{"compound": "Al6BSb7", "space_group": "R3m", "method": "PET-OMat-S (machine-learned potential)", "lowest zone-centre optic mode frequency (negative when imaginary) [cm-1]": 28.83}
{"compound": "KBaTeF", "space_group": "P4/nmm", "method": "PET-MAD-S 1.6+D3(BJ) (machine-learned potential)", "lowest zone-centre optic mode frequency (negative when imaginary) [cm-1]": 55.02}
{"compound": "SrZnGe2O6", "space_group": "R-3", "method": "MACE-MPA-0 (machine-learned potential)", "lowest zone-centre optic mode frequency (negative when imaginary) [cm-1]": 78.98}
{"compound": "KNbN2 (potassium niobium nitride)", "space_group": "Fd-3m", "method": "PET-MAD-S 1.6+D3(BJ) (machine-learned potential)", "lowest zone-centre optic mode frequency (negative when imaginary) [cm-1]": -182.6}
{"compound": "TiTaFeCo intermetallic", "space_group": "F-43m", "method": "EAM (force field)", "lowest zone-centre optic mode frequency (negative when imaginary) [cm-1]": 178.6}
{"compound": "Hg4GeSTe4", "space_group": "I4mm", "method": "SevenNet-0 (machine-learned potential)", "lowest zone-centre optic mode frequency (negative when imaginary) [cm-1]": -43.51}
{"compound": "AuBe5-type UNi5", "system": "+4.5% biaxial strain parallel to (111)", "method": "PET-OMat-S (machine-learned potential)", "lowest zone-centre optic mode frequency (negative when imaginary) [cm-1]": 51.95}
{"compound": "AsAuF6", "space_group": "Fm-3m", "method": "SevenNet-l3i5 (machine-learned potential)", "lowest zone-centre optic mode frequency (negative when imaginary) [cm-1]": -54.62}
{"compound": "ScMnRh2 intermetallic", "space_group": "P4/mmm", "method": "DFT (PBEsol)", "lowest zone-centre optic mode frequency (negative when imaginary) [cm-1]": 122.5}
{"compound": "La4AsSe2S", "space_group": "Fmmm", "method": "SevenNet-l3i5 (machine-learned potential)", "lowest zone-centre optic mode frequency (negative when imaginary) [cm-1]": 50.36}
{"compound": "Mg2ZrRu4Ge", "space_group": "P4/mmm", "method": "MACE-MPA-0 (machine-learned potential)", "lowest zone-centre optic mode frequency (negative when imaginary) [cm-1]": 84.84}
{"compound": "Rb2InAuH6 (rubidium indium gold hydride)", "space_group": "I4/mmm", "method": "PET-MAD-S 1.6 (machine-learned potential)", "lowest zone-centre optic mode frequency (negative when imaginary) [cm-1]": 83.13}
{"compound": "Ti3Mo5 intermetallic", "space_group": "P4/mmm", "method": "PET-MAD-S 1.6 (machine-learned potential)", "lowest zone-centre optic mode frequency (negative when imaginary) [cm-1]": 60.55}
{"compound": "B2NSb", "system": "2D form", "method": "SevenNet-0 (machine-learned potential)", "remark": "doubtful: it relaxed to a cell whose proportions differ from the given one's by over 8%", "lowest zone-centre optic mode frequency (negative when imaginary) [cm-1]": -607.2}
{"compound": "Cs3TaSe3Te", "space_group": "Cmc21", "method": "PET-OMat-S (machine-learned potential)", "lowest zone-centre optic mode frequency (negative when imaginary) [cm-1]": 19.30}
{"compound": "RuCoO3 (ruthenium cobalt oxide)", "space_group": "R-3", "method": "SevenNet-0 (machine-learned potential)", "lowest zone-centre optic mode frequency (negative when imaginary) [cm-1]": 87.14}